* Ca₂SrH₆ (Immm): hybrid DFT (HSE06) calculated band gap 1.3 eV